Calculated properties

With r2SCAN, we obtain for O interstitial near the amorphous HfO<sub>2</sub>/amorphous InGa<sub>3</sub>Zn<sub>2</sub>O<sub>8</sub> interface (0.1 Å into the amorphous HfO2 from interface 2, bonded to 1 Hf + 2 O at charge +2, bonded to 2 Hf + 1 In at charge -2) (remark: one site in one model; the glass itself may hold the carrier; not converged with the cell's size; the same calculation in HSE06 missed its lab check) a (0/-2) charge transition level above the VBM of amorphous InGa<sub>3</sub>Zn<sub>2</sub>O<sub>8</sub> of 0.92 eV. With transition-state theory on rev-vdW-DF2 with r2SCAN+rVV10's prefactor, we obtain for a single Cl adatom on clean NiAl(110) (remark: the same calculation in r2SCAN+rVV10 missed its lab check on barriers; only a scale, as the barrier is under 3 kT) a Γ<sub>hop</sub> per path in the second easiest direction at 250 °C of 2.9e+11 s⁻¹ and a Γ<sub>hop</sub> per path in the second easiest direction at 400 °C of 5.1e+11 s⁻¹. With r2SCAN, we obtain for interstitial Ta in zinc-blende AsGa (net spin 2 μB at charge +1 and 1 μB at charge 0) (remark: the carrier changes its orbital on the way; one charge would lose its carrier to a band; from an extrapolated curve; such barriers missed their lab check, and real ones can be far lower) a classical activation energy for hole capture at charge 0, from the CC diagram of 1.24 eV. With rev-vdW-DF2 on r2SCAN+rVV10 geometries, we obtain for the reaction As-Se + HF → As-F + H-Se of one molecule with one As-Se bond in non-crystalline As<sub>2</sub>Se<sub>3</sub> (mean over 3 typical bonds) (remark: the same calculation in r2SCAN+rVV10 missed its lab check on reaction energies; a learned potential made the glass) a ΔE<sub>r</sub> with respect to the isolated gas molecule and the empty glass host (exothermic if < 0) of 0.42 eV. With PBE0-D3(BJ)//ωB97X-D3(BJ), we obtain for the homogeneous gas-phase protolytic reaction between TaI<sub>5</sub> and PH<sub>3</sub> producing Ta(PH<sub>2</sub>)I<sub>4</sub> and HI (remark: the same calculation in ωB97M-V missed its lab check on activation energies; the saddle lies below the separated products) a ΔH‡(298 K) relative to separated reactants on the singlet surface of 52.2 kJ mol⁻¹. With r2SCAN, we obtain for an O atom (bonded to 3 Ga at 1.80 to 1.89 Å) in amorphous Ga<sub>2</sub>O<sub>3</sub> (a-Ga<sub>2</sub>O<sub>3</sub>) (defect-free, quenched sample 7) (remark: such values missed their lab check; a learned potential made the glass) a ¹⁷O quadrupole coupling constant (C_Q) of 6.73 MHz and a quadrupolar asymmetry of 0.16. With r2SCAN, we obtain for Br migration by the interstitial mechanism in Cu (Fm-3m) (on the way Br takes a site of Cu and pushes that atom out, at the highest saddle for diffusion in three dimensions, Br next to 12 Cu, host Cu displaced off the lattice sites) a minimum Br-Cu distance of 2.46 Å and a Br–vacancy distance (vacancy on the nearest ideal Cu site) of 0.21 Å. With r2SCAN, we obtain for an O vacancy near the interface of SiO2 on Si(001) (model 3) (5.7 Å into the amorphous SiO2 from interface 1, total charge +1, reaction: Si-H-Si → Si-Si + H on a nearby anion) (remark: one path at one site in one model; not checked against measurements) an activation barrier in the forward direction of 2.49 eV, an activation energy for the reverse reaction, E<sub>a</sub>,r of 1.76 eV and an energy difference between final and initial states, E<sub>f</sub> − E<sub>i</sub> of 0.73 eV. With r2SCAN+rVV10, we obtain for a single Cr adatom on Ag(100) (remark: this method missed its lab check on metal adatoms) an E<sub>ad</sub>, free-atom reference (negative for exothermic adsorption) of -2.061 eV. Calculations on Mn at the B position in cubic BN (net spin 2 μB at charge +2 and 1 μB at charge +1) with HSE06 yield a (2+/+) level relative to the valence band maximum of 0.32 eV and a (2+/+) level's depth below the conduction band minimum of 5.47 eV. With PBEsol on HSE06 geometries, we obtain for Fe at the Hf position in tetragonal HfO<sub>4</sub>Si (I4<sub>1</sub>/amd) (charge +1, spin 7/2, about C1 symmetry, nucleus: Fe with 6 O at 1.98 to 2.18 Å, part of the defect and with the most spin) (remark: not a gapped ground state in this method) an atomic spin population (Voronoi partitioning) of 4.104 electrons. Calculations on the band of the antisymmetric N-C stretch of CH3 bonded to N (one mode per cell) at the reacting site after the step O-H* + SiMe2(NMe2)2 → O-SiMe2(NMe2)* + HNMe2 on hydroxylated m-HfO<sub>2</sub>(-111) (2.3 terminal OH and 2.3 μ-OH per nm²) (1.3 nm² cell) with rev-vdW-DF2 (remark: the product may have lower forms) yield an average length of the stretching bonds of 1.491 Å.